First-principles data

With r²SCAN, we obtain for Rh2Bi3 [P63/mmc] a DOS at EF of 0.55 per eV per atom.
With r²SCAN, we obtain for Mo3NiRh4 [I4/mmm] a ħω_p of 4.43 eV, a √⟨v_F²⟩ of 3.86 ×10⁵ m/s, a ρ0 × λ of 11.0 ×10⁻¹⁶ Ω m², a minimum plasma energy ħω_p of 3.03 eV, a maximum Drude plasma frequency of 4.99 eV and an electrical resistivity times electron mean free path (ρ·λ) for transport along the best axis of 8.87 ×10⁻¹⁶ Ω m².
Calculations on Ca3Pd2Zn2As4 [P-3m1, No. 164] with r²SCAN yield a perceptual lightness L* of 66, a CIELAB a* of 2, a color parameter b* of 0.00 and a chroma C* of 2.
Calculations on Sr2FeAs2O6 [C2/m, No. 12] with r2SCAN+U yield a formation energy from the elements of -2.1 eV atom⁻¹.
With r²SCAN, we obtain for AcHSe [P6_3/mmc, No. 194] an occupied Se 4p band centre relative to the VBM of -1.10 eV.
Calculations on La5Pd2In [I4/mcm, No. 140] with r²SCAN yield a DOS at EF of 0.83 per eV per atom.
With r²SCAN, we obtain for Ca3Ce2PuP6 [C2/m, No. 12] a formation energy from the elements of -1.5 eV atom⁻¹.
Calculations on ordered Rb1.5Na0.5CO3 [P-3m1, No. 164] with r²SCAN yield a hole eff. mass (ab plane) of 3.0 m0.
With r²SCAN, we obtain for YTaPd6 [P4/mmm, No. 123] a V/N of 16 Å^3/atom.
With r2SCAN+rVV10 shifted to the HSE06 gap, we obtain for C15H19N [P-1, No. 2] a RI (long-wavelength limit) of 1.71, an electronic contribution to the dielectric constant of 2.91, a n(589 nm) of 1.74, a long-wavelength birefringence of 0.213, an optical birefringence at 589 nm of 0.238 and an Abbe number of 34.
With r2SCAN+rVV10, we obtain for C16H16N6O12 [P-1] an average volume of carbon atoms by Bader partitioning of 8.5 Å^3, an average volume of hydrogen atoms by Bader partitioning of 4.5 Å^3, an average volume of oxygen atoms by Bader partitioning of 16.9 Å^3 and an average volume of nitrogen atoms by Bader partitioning of 9.0 Å^3.
Calculations on Y2Ni3CuSi4 [P-4m2, No. 115] with r²SCAN yield a number of electrons in occupied 3p states per Si atom of 3.1 and a band center ε_3p − EF of occupied Si states of -3.62 eV.
Calculations on Ta4Nb3 [R-3m, No. 166] with r²SCAN yield a C11 of 264 GPa, a C12 of 151 GPa, a C13 of 161 GPa, a C33 of 248 GPa, a C44 of 54.4 GPa and a C14 of -3.7 GPa.
Calculations on Li3Y2TiS6 [C2/m, No. 12] with r²SCAN yield an energy separation to the next valence band of the same spin of 1.31 eV.
Calculations on La3In4Ge [I4/mcm] with r²SCAN yield a volume-normalised absorption cross-section of a small spherical particle in water over 400–700 nm of 19 μm²/μm³ and a volume-normalised absorption cross-section of a small spherical particle in water over 700–1350 nm of 6.4 μm²/μm³.
With HSE, we obtain for Li6CoBr8 [Fm-3m] a calculated bandgap energy of 3.8 eV.